Computed values

When Ni7Si (Fm-3m) (+2.4% uniaxial strain along [111]) is calculated with PBEsol, the N(E) within ~0.2 eV of E_F is 1.276 states/eV per atom, the spin polarization near E_F is -63.60 %, the maximum spin magnetic moment on a single atom is 0.602 Bohr magnetons, the energy difference ΔE with respect to the unstrained lattice is 5.908 meV per atom and the uniaxial normal stress (compression negative) is 7.817 GPa.
When L10 IrTi (-0.8% [110] uniaxial strain) is calculated with MN15-L, the N(E) within ~0.2 eV of E_F is 0.919 states/eV per atom and the mean magnitude of the group velocity on the Fermi surface is 4.454 10⁵ m/s.